Crystal & Space group & Theory & Atomic volume [A^3/atom] \\
\hline
MgHf$_2$Au$_3$ & #123 & HSE & 18.9 \\